DFT results

AsCu₆PS₈ in Pm
functional: HSE06
remark: doubtful: it includes the strain energy of another functional's geometry
enthalpy of mixing ΔH_mix from the Pmn21 end members Cu₃PS₄ and Cu₃AsS₄: 0.018 meV per atom